Crystal	Symmetry	System	Theory	Fraction of the mode's kinetic energy localized on the defect's N atom	Mode KE fraction on one Si at 1.84 Å from defect N (max. of 3 values)	Squared amplitude of the normalized mass-weighted eigenvector on a Si atom 1.84 Å from the defect N, 2nd largest of 3 such values	Kinetic energy fraction of the mode localised on the 3rd largest contributor of the 3 Si neighbours at 1.84 Å from the defect N
diamond cubic silicon	Fd-3m	boron at a substitutional site next to nitrogen at a substitutional site, charge 0, C3v symmetry, local vibrational mode: the 2nd highest of 2, 2-fold degenerate	r²SCAN	0.79	0.07	0.07	0.07